DFT results

MACE-MPA-0 (machine-learned potential) predicts that a neutral silver vacancy (VAg) in tetragonal AgMg₂BaSi [I4mm] (25-atom host supercell, chemical potentials taken from the elemental phases) has a formation energy E_f of 1.1 eV.
r²SCAN+rVV10 predicts that a neutral Mo-on-Ni antisite (site 1 of 2) in D022 MoNi3 [I4/mmm] (36-atom cell, Mo-rich) has a formation energy E_f of 0.8 eV.
rev-vdW-DF2 predicts that neutral fluorine at an interstitial site (Fᵢ) in tetragonal YLiB₄H₁₆ [P4̄2m] (44-atom host supercell, chemical potentials taken from the elemental phases) has a formation energy E_f of -0.8 eV.
r2SCAN gives a neutral chlorine vacancy (VCl) in tetragonal RbCl₂F [P4/mmm] (32-atom host supercell, chemical potentials taken from the elemental phases) a formation energy E_f of 1.1 eV.